DFT results

| formula | case | theory | remark | orders of magnitude by which uptake on W(110) is faster than on SiO2 at 150 °C | orders of magnitude by which uptake on W(110) is faster than on SiO2 at 250 °C | orders of magnitude by which uptake on W(110) is faster than on SiO2 at 350 °C |
|---|---|---|---|---|---|---|
| bare W(110) vs. a-SiO2 (4.1 OH/nm²) | initial uptake of (cyclopentadienyl)tris(dimethylamido)hafnium after the inhibitor benzotriazole (100 Pa; a layer with a one-molecule gap in each cell wherever it stays), precursor gas at 10 Pa | transition-state theory on r2SCAN+rVV10 (no better than guessing on published processes) | this method missed its lab check on sticking probabilities; first steps on ideal surfaces, not a film's selectivity; one patch of a glass that a learned potential made; the slab has a lower form; this approach missed its lab check on selectivity; uptake on SiO2 is rough; uptake on W(110) may be too high | 0.0 | 1.4 | 2.3 |